PBE0 gives a neutral tellurium-on-selenium antisite defect (Te_Se) in ordered ZnSe₀.₅Te₀.₅ (P3m1) (cell size N_atoms = 36) a calculated widest gap near the Fermi level of 2.295 eV and a calculated gap between filled and empty levels of 2.295 eV. Experimentally, undoped ZnSe0.5Te0.5 (alloy, F-43m) has a band gap of 2.12 eV.
r2SCAN+SOC predicts that ScHfZrZn₃ (I4/mmm) (remark: doubtful: it includes the strain energy of another functional's geometry) has a formation energy of -0.32 eV per atom.
r2SCAN gives LaPd4Ga (Cmmm) a lattice constant a of 5.605 Å, a lattice constant b of 8.745 Å and a lattice constant c of 4.442 Å.
r2SCAN gives a neutral As vacancy in Fr2AsOF5 (I4mm) (36-atom cell) a calculated widest gap near the Fermi level of 2.447 eV and a calculated gap between filled and empty levels of 0.000 eV.
PBE0@PBE gives a sheet of BiBr₃ (P2₁/c) (2L) a calculated band gap of 4.36 eV.
r2SCAN+D3(BJ)-ATM predicts that a neutral oxygen interstitial (Oᵢ) in SrAsH (R3m) (vs. pure elements, 48 atoms/cell) has a formation energy of -2.28 eV.
PBEsol gives a neutral tellurium vacancy (V_Te) in AgAlSnTe₄ (I4̄) (vs. pure elements, 35 atoms/cell) a formation energy of 1.54 eV.
HSE06 predicts that PbTa₂V₂O₁₁ (R3̄m) has a median energy of the optical transitions of 8.010 eV.